Calculated properties

1. amorphous InGaZnO_x (In/Ga/Zn molar ratio 1/4/1), hydroxyl's O at interstitial H (charge +1): HSE06 ΔSCF on r2SCAN geometries (remark: a learned potential made the glass; some sites include a lasting rearrangement of the glass) intersite spread in the chemical shift of the O 1s photoelectron binding energy (1σ, 32 sites) 0.38 eV
2. amorphous In-Ga-Zn oxide (In:Ga:Zn = 4:2:3), O atom (of those within 4 Å) whose 1s level changes most at interstitial H (charge -1): HSE06 ΔSCF on r2SCAN geometries (remark: not checked against measurements; a learned potential made the glass; some sites include a lasting rearrangement of the glass; most sites probably have a lower form) intersite spread in the chemical shift of the O 1s photoelectron binding energy (1σ, 24 sites) 0.45 eV
3. amorphous In-Ga-Zn oxide (In:Ga:Zn = 2:1:2), hydroxyl's O at an O vacancy holding two H (charge +2): LAK ΔSCF on r2SCAN geometries (remark: a learned potential made the glass; some sites aren't minima in HSE06; some sites include a lasting rearrangement of the glass) intersite spread in the chemical shift of the O 1s photoelectron binding energy (1σ, 7 sites) 0.31 eV